Formula & Symmetry & System & Theory & Remark & Result \\
\hline
cesium lithium hafnium oxide Cs$_2$Li$_2$HfO$_4$ & P4$_2$/mcm, #132 & (001)-oriented surface & r2SCAN & perhaps lowered by a distortion & surface energy per unit area 1.2 J m⁻² \\
K$_3$SbSe$_3$ & P2$_1$3, #198 & - & r2SCAN+rVV10 & - & incompressibility 17 GPa \\
Cs$_4$MgBi$_2$ intermetallic & P2$_1$/c, #14 & temperature: 300 & Boltzmann equation in PET-MAD, on a structure that the potential relaxed and DFT didn't & - & directionally averaged lattice contribution to the thermal conductivity at 300 K (MLFF + BTE) 0.28 W/mK; κ$_L$ along the highest-κ$_L$ direction (BTE, MLIP, 300 K) 0.30 W/mK; lowest principal lattice thermal conductivity (LTC) at 300 K from a phonon BTE calculation with a machine learning potential (MLP) 0.25 W/mK; max/min LTC anisotropy at 300 K (MLIP-BTE) 1.19; mean lattice contribution to the thermal conductivity at 300 K with all elements monoisotopic (Boltzmann equation, machine-learnt potential) 0.28 W/mK; MLIP-predicted mean relative line width of the phonon modes at 300 K from the Peierls-Boltzmann equation 7.00 % \\
barium nitride BaN$_4$ & I4/mmm, #139 & wavelength: 532, thickness: 10 & PBEsol, from the optical spectrum & - & free-carrier plasma frequency ω$_p$ 3.38 eV \\
strontium praseodymium niobium oxide Sr$_2$Pr$_3$Nb$_3$O$_{14}$ & C2, #5 & - & r2SCAN with the gap of HSE06, with independent particles & - & k$_{film}$(193 nm) 1.13; film RI at 193 nm 2.18 \\
AsLaO & P2$_1$/m, #11 & - & HSE06 & - & calculated band gap 0.0 eV \\
AsGa$_3$Se$_2$ & P3m1, #156 & - & r2SCAN+rVV10 & - & calculated band gap 0.7 eV \\
Tl2PdAs2Se5 & C2/c & temperature: 300 & r2SCAN+rVV10 & - & κ$_L$ along c at 300 K (r2SCAN-BTE) 0.61 W/mK \\
zirconium tin oxide ZrSnO$_4$ & Cmmm, #65 & temperature: 300 & r2SCAN & - & phonon thermal conductivity κ$_{ph}$ in the direction where it is highest, from the Boltzmann equation with r2SCAN at 300 K 39.34 W/mK; κ$_L$ (avg., isotopically pure, 300 K, r2SCAN-BTE) 30.30 W/mK; r2SCAN BTE 4ph share of heat-carrying phonon scattering at T = 300 K 3.8 %; cutoff MFP giving half of the total lattice thermal conductivity at 300 K by the BTE with the r2SCAN meta-GGA 63.6 nm; BTE-calculated LTC along the a axis at 300 K using r2SCAN 25.33 W/mK; phonon thermal conductivity along b at 300 K from r²SCAN Boltzmann transport calculations 23.68 W/mK \\
tin arsenide Sn$_3$As$_4$ & P$\bar{4}$3m, #215 & - & r2SCAN+rVV10 & - & calculated direct gap E$_g$^dir 0.94 eV \\
HgZnS2 & R3m & - & r2SCAN+rVV10 & - & magnetic moment 0.0 μB per atom \\
LaIr2CdBi2 & P-4m2 & - & PBEsol & - & mean atomic volume 24 Å3/atom \\